bare NiAl(110), Br atom (bonded to 2 Ni and Al of the surface) of reacted SiBr4 (split into Br3Si (on Al and Ni) and Br (on Al and Ni)), coverage 1.08 per nm²
functional: RPBE ΔSCF on r²SCAN+rVV10 geometries
remark: not checked against measurements; other products may be lower
ΔE_B(Br 3d5/2) relative to Si-bonded Br in SiBr₄ gas with the surface's pre-adsorption work function added: -2.49 eV

O vacancy adjacent to the Si(001)/SiO₂ interface in model 2, 0.3 Å into the amorphous SiO2 from interface 1, total charge 0, reaction: Si-Si + H2O → Si-OH + H-Si
functional: HISS
remark: one path at one site in one model; the bonds that change differ from those named; not checked against measurements
activation energy of the forward reaction: 0.24 eV
E_TS − E_FS: 2.18 eV
ΔE = E_final − E_initial: -1.93 eV

2H-aluminum nitride, substitutional Si impurity at the N site, total spin moment of 2 μB in the +3 charge state and 3 μB in the +2 charge state
functional: HISS
remark: one charge is never the lowest (negative U); the spin is unsure
ΔQ in the one-dimensional configuration coordinate diagram (+3/+2): 5.77 amu^½ Å
peak atomic displacement for the +3/+2 charge-state pair: 0.71 angstrom

ZnSe (zinc selenide) [F4̄3m, no. 216], coherent twin interface on the (111) plane, rotation twin, hole density of 10×10²⁰ /cm³ in the valence band
functional: r2SCAN
dilatation normal to the fault plane: 0.016 angstrom

clean (0001) facet of Ru, reaction RuCpEt(CO)2 → C9H9O2Ru* + H* (by C-H scission; RuCpEt(CO)2 = dicarbonyl(cyclopentadienyl)(ethyl)ruthenium) at a full inhibitor layer of acetic acid (bound by AcOH → C2H3O2* + ½ H2; 7.6 per nm²), less one molecule per cell,, 1.57 nm² surface unit cell, gas-phase pressure of 10 Pa
functional: transition-state theory on optB88-vdW//r²SCAN+rVV10
remark: not checked against measurements; a by-product's leaving isn't counted; a product has no bond to the surface, and might desorb; assumes that the H is carried off; other bonds change too; with estimated vibrations
lg(r_net / s⁻¹) per site, competing pathways excluded, T = 150 °C: -9.6
lg(r_net / s⁻¹) per site, competing pathways excluded, T = 250 °C: -8.4
lg(r_net / s⁻¹) per site, competing pathways excluded, T = 350 °C: -7.5

dimerized (100) face of Si₀.₅Ge₀.₅ (2×1 reconstruction, every dimer atom singly H-terminated), reaction Si-H* + SiMe3(NMe2) → Si-NMe2* + SiHMe3 (SiMe3(NMe2) = (dimethylamino)trimethylsilane), cell footprint 1.22 nm²
functional: ωB97M-V//r²SCAN+rVV10
remark: r2SCAN+rVV10 missed its lab check on barriers; one random arrangement of the alloy
energy barrier with respect to the adsorbed state: 1.34 eV
ΔE‡ relative to the separated reactants: 0.81 eV

diffusion of the As interstitial or interstitialcy along the Σ7 (321)[-111] symmetric tilt grain boundary in diamond-cubic Si, Q = 0
functional: PBEsol
remark: not checked against measurements
migration activation energy E_a,m parallel to [1̄11]: 1.77 eV
migration activation energy E_a,m parallel to [14̄5]: 1.77 eV
lowest-direction migration energy relative to bulk: 1.53 eV
migration barrier in the easiest direction minus the bulk's, plus the segregation energy: -1.30 eV

gas-phase dissociation AlHEt → AlH + C2H5
functional: B2GP-PLYP-D3(BJ)//ωB97X-D3(BJ)
remark: not checked against measurements
bond dissociation energy D_0: 1.72 eV